When Sr4Ca3Zn2 (C2/m, No. 12) is calculated with PBEsol, the bulk modulus is 17 GPa. When ordered Hf0.5ZrTi0.5MoO6 (P1, No. 1) is calculated with SevenNet-l3i5 (machine-learned potential), the bulk modulus is 165 GPa. We ran LDA on LaAgOSe (P4/nmm, No. 129) and found that its bulk modulus is 85 GPa. When Cs2MgBr2Cl2 (I4/mmm) is calculated with LDA, the bulk modulus is 26 GPa. When Bi3SbO6 (Pc, No. 7) is calculated with SevenNet-0 (machine-learned potential), the bulk modulus is 36 GPa. When Mg2Cd4SSe5 (P1) is calculated with PBEsol, the bulk modulus is 52 GPa. We ran PBEsol on Ti3Ni5 (P4/mmm, No. 123) and found that its bulk modulus is 189 GPa. When Rh3Pt (I4/mmm) is calculated with r2SCAN, the bulk modulus is 281 GPa.